| Crystal | System | Method | Remark | Parent-crystal ΔE vs. bulk monoclinic (P21/c) [meV per cation] |
|---|---|---|---|---|
| a free-standing (011) film of 6 cation layers cut from polar orthorhombic (Pca21) ZrO2 | polar axis c, bare | PBEsol on r2SCAN+rVV10 geometries | not checked against measurements | 52.3 |
| a free-standing (110) film of 2 cation layers cut from tetragonal (P42/nmc) Hf0.5Zr0.5O2 | indexed on a 3.6 × 3.6 × 5.2 Å cell, Hf and Zr in alternate planes, in-plane lattice relaxed, with areas as cut, bare | HSE06 on r2SCAN+rVV10 geometries | not checked against measurements | 124.8 |